With r2SCAN meta-GGA, we obtain for the neutral C self-interstitial in ZrTaC2 (#12) (32-atom cell, from the pure elements) (remark: doubtful: it includes the strain energy of another functional's geometry) a formation energy E_f of 4.5 eV.
Calculations on the neutral Tl self-interstitial in MgTlO6I (#149) (27-atom cell, from the pure elements) with optB88-vdW (remark: doubtful: it includes the strain energy of another functional's geometry) yield a formation energy E_f of 1.9 eV.